According to TASK, an O vacancy near the interface of a HfO2 and SiO2 bilayer on Si(110), HfO2 outermost (Hf-coordinated site (CN = 3) in a-HfO2, d = 1.5 Å from interface 2, the first SiO2/HfO2 junction) (remark: one site in one model; a lower structure may be missing; the same calculation in HSE06 missed its lab check) has a +2/+1 CTL with respect to the VBM of Si of 0.06 eV.

According to TASK, a Si vacancy close to the Si(001)/SiO2 interface in model no. 3 (d = 8.8 Å into Si from interface 2, 4 bonded Si neighbours) (remark: one site in one model; the defect moves or rebonds away from this site; the same calculation in HSE06 missed its lab check) has a 0/-1 CTL with respect to the VBM of Si of 0.52 eV.

According to HISS, a Si vacancy near the interface of HfO2 on Si(001) (0.3 Å into the Si from interface 1, the upper (001) face of Si against HfO2, at a site bonded to 2 O + 2 Si) (remark: one site in one model; one charge is only metastable; includes a wider rearrangement of the stack; not converged with the cell's size; the same calculation in HSE06 missed its lab check) has a 0/-1 CTL with respect to the VBM of Si of 1.67 eV, a 0/-2 CTL with respect to the VBM of Si of 1.43 eV and a -2/-3 CTL with respect to the VBM of Si of 1.76 eV.

At the TASK level, the oxygen vacancy with added fluorine near the interface between Si4O5N2 and (001) silicon (in the amorphous Si4O5N2, 0.3 Å away from interface 1) (remark: one site in one model; the same calculation in HSE06 missed its lab check) shows a 0/-1 CTL with respect to the VBM of Si of 0.72 eV.